Simulation summary

When Sr3Er2Ru12O36 (R-3m) is calculated with r²SCAN, the shear modulus is 47 GPa and the Young's modulus is 124 GPa. When TaIrSi (Pnma) is calculated with r²SCAN, the shear modulus is 139 GPa and the Young's modulus is 358 GPa. We ran r²SCAN on Ni2Al3Si (P4/nmm) and found that its shear modulus is 56 GPa and its Young's modulus is 147 GPa. When Zr4C3N (R-3m) is calculated with r²SCAN, the shear modulus is 181 GPa and the Young's modulus is 432 GPa. We ran r²SCAN+rVV10 on Al4Ge3SiSe4 (Pm) and found that its shear modulus is 23 GPa and its Young's modulus is 57 GPa. When RbFe3Mo2O11 (P321) is calculated with r²SCAN+U, the shear modulus is 19 GPa and the Young's modulus is 48 GPa. When MgCoO3 (Fddd) is calculated with r²SCAN+U, the shear modulus is 87 GPa and the Young's modulus is 217 GPa. We ran r²SCAN on CaYTiNbO6 (Cc) and found that its shear modulus is 79 GPa and its Young's modulus is 207 GPa. When Ni18GaO38 (R-3) is calculated with r²SCAN, the shear modulus is 41 GPa and the Young's modulus is 101 GPa. When BiVO4 (C2) is calculated with r²SCAN, the shear modulus is 43 GPa and the Young's modulus is 110 GPa. We ran r²SCAN on ClO2F (P212121) and found that its shear modulus is 3 GPa and its Young's modulus is 9 GPa. When HfNbC (Pmn21) is calculated with r²SCAN, the shear modulus is 109 GPa and the Young's modulus is 278 GPa. We ran r²SCAN on Mn3SiO8 (C2/m) and found that its shear modulus is 147 GPa and its Young's modulus is 373 GPa. When Ruddlesden-Popper Sr2IrO4 is calculated with r²SCAN, the shear modulus is 54 GPa and the Young's modulus is 143 GPa. We ran r²SCAN+rVV10 on Sc2Zr4O8Se2S (P-3m1) and found that its shear modulus is 48 GPa and its Young's modulus is 122 GPa. We ran r²SCAN on ZnBeWMoN4 (P3m1) and found that its shear modulus is 142 GPa and its Young's modulus is 364 GPa. We ran r²SCAN on ordered Cd0.2Zn0.8Te (I-4) and found that its shear modulus is 22 GPa and its Young's modulus is 58 GPa. When Zr5CSb3 (P63/mcm) is calculated with r²SCAN, the shear modulus is 67 GPa and the Young's modulus is 171 GPa. When Ge2ON2 (P-1) is calculated with r²SCAN, the shear modulus is 137 GPa and the Young's modulus is 333 GPa. We ran r²SCAN on Co5Pt (R32) and found that its shear modulus is 86 GPa and its Young's modulus is 228 GPa. We ran r²SCAN+rVV10 on BaNiS2 (Cmcm) and found that its shear modulus is 27 GPa and its Young's modulus is 69 GPa. When ilmenite-type CuVO3 (R-3) is calculated with r²SCAN, the shear modulus is 38 GPa and the Young's modulus is 106 GPa. We ran r²SCAN on ScZnPS (P3m1) and found that its shear modulus is 46 GPa and its Young's modulus is 117 GPa. We ran r²SCAN on LiNbO3-type MgTiO3 and found that its shear modulus is 90 GPa and its Young's modulus is 230 GPa.